First-principles data

WFeSi (space group F-43m)
functional: r2SCAN+rVV10
shear modulus: 138 GPa
Young's modulus: 351 GPa

BeB<sub>2</sub> (space group P6<sub>3</sub>mc)
functional: r2SCAN meta-GGA
shear modulus: 152 GPa
Young's modulus: 352 GPa
measured: BeB2 (P6/mmm): shear modulus 154 GPa (ceramic, contains a small amount of Be2B, sample density 2.25 g/cm3)

Sc<sub>5</sub>Te<sub>4</sub>Se (space group I4/mmm)
functional: r2SCAN+rVV10
shear modulus: 30 GPa
Young's modulus: 78 GPa

Zn<sub>7</sub>(CN<sub>2</sub>)<sub>6</sub>(OH)F (space group Cm)
functional: r2SCAN+rVV10
shear modulus: 14 GPa
Young's modulus: 39 GPa

B<sub>2</sub>O<sub>3</sub> (space group Ia-3)
functional: r2SCAN meta-GGA
shear modulus: 3 GPa
Young's modulus: 7 GPa
measured: B2O3 (amorphous): Young's modulus 17 GPa; B2O3 (amorphous, glass): shear modulus 6.55 GPa (298 K)

TaNbN<sub>2</sub> (space group P3m1)
functional: r2SCAN meta-GGA
shear modulus: 235 GPa
Young's modulus: 575 GPa

LiCuSb (space group F-43m)
functional: DFT (PBEsol)
shear modulus: 28 GPa
Young's modulus: 75 GPa

Sr<sub>2</sub>Ti<sub>2</sub>O<sub>5</sub> (space group P4/mmm)
functional: r2SCAN meta-GGA
shear modulus: 91 GPa
Young's modulus: 230 GPa